When the etch step *WBr2 + *Br → WBr3(g) (the W is an adatom, and takes Br from the terrace) on W(110) with 3.5 Br per nm² on its terrace (1.13 nm² cell) is calculated with r2SCAN+rVV10, the W-Br separation at the saddle point (bond formed in the reaction) is 2.67 angstrom, the r‡(W-Br), shorter of two cleaved bonds is 3.97 angstrom, the W–Br distance at the saddle point, longer of two bonds broken by the reaction is 5.22 angstrom and the lower bound on the imaginary frequency of the transition state is 65 cm⁻¹.